Simulation summary

a-Mg0.7Al0.3O1.15/4H-SiC by r2SCAN (remark: a learned potential made the glass) → insulator density 2.89 g/cm³, insulator's optical permittivity 2.76
a-CaO/GaN by r2SCAN (remark: a learned potential made the glass) → insulator density 2.84 g/cm³, insulator's optical permittivity 3.27